DFT results

When TiP2 (titanium diphosphide) (Pnma, No. 62) is calculated with r2SCAN, the resistivity ρ at 300 K is 47 micro-ohm cm.
We ran r2SCAN on TaYB4 (P6/mmm, No. 191) and found that its resistivity ρ at 300 K is 8 micro-ohm cm.
We ran PBEsol on Fe2LuB2 (I4/mmm, No. 139) and found that its resistivity ρ at 300 K is 30 micro-ohm cm.
When ZnRhSm (Pnma, No. 62) is calculated with r2SCAN, the resistivity ρ at 300 K is 31 micro-ohm cm.
We ran PBEsol on Ga3Fe3Mn2 (Pmmm, No. 47) and found that its resistivity ρ at 300 K is 34 micro-ohm cm.
When Ag3Pt (Pm-3m, No. 221) is calculated with PBEsol with spin–orbit coupling, the resistivity ρ at 300 K is 3 micro-ohm cm.
When TaO (tantalum monoxide) (Pm-3m, No. 221) is calculated with PBEsol with spin–orbit coupling, the resistivity ρ at 300 K is 19 micro-ohm cm.
When Co5Ge (Cmmm, No. 65) is calculated with PBEsol, the resistivity ρ at 300 K is 14 micro-ohm cm.
When PdMgCa (Pnma, No. 62) is calculated with r2SCAN, the resistivity ρ at 300 K is 10 micro-ohm cm.
We ran r2SCAN on Mo3Ta (Immm, No. 71) and found that its resistivity ρ at 300 K is 5 micro-ohm cm.
When PtCaSi (P213, No. 198) is calculated with PBEsol with spin–orbit coupling, the resistivity ρ at 300 K is 33 micro-ohm cm.
When ZrHf2N (Cmmm, No. 65) is calculated with r2SCAN, the resistivity ρ at 300 K is 25 micro-ohm cm.